{"compound": "Mn1 Ta1 Ti2", "space_group": "P4/mmm, tetragonal", "method": "hybrid DFT (HSE06)", "remark": "doubtful: it includes the strain energy of another functional's geometry", "E_form [eV per atom]": 0.23}
{"compound": "Be1 Mg1 Te3 Zn1", "space_group": "P3m1, trigonal", "system": "neutral V_Te center (next to 3 Be and 1 Zn), 24-atom supercell, elemental reference states", "method": "PET-OMAD-S+D3(BJ) (machine-learned potential)", "ΔEf [eV]": 3.69}
{"compound": "S3 Sc1 U1", "space_group": "Cmcm, orthorhombic", "system": "As_S center (site 1 of 2), 5.56% As doping", "method": "DFT (PBEsol)", "electronic DOS in a window of about ±0.4 eV centered on the Fermi energy [states/eV per atom]": 1.290, "spin polarisation near the Fermi level [%]": 81.88, "total spin magnetic moment of the cell [μB]": 14.04, "maximum local spin moment [μB]": 2.010}
{"compound": "Mo3 S5 Se1", "space_group": "P3m1, trigonal", "system": "neutral Mo_S center (site 3 of 5), cell size N_atoms = 36", "method": "TM", "total spin magnetic moment of the cell [μB]": 2, "maximum local spin moment [μB]": 1.734}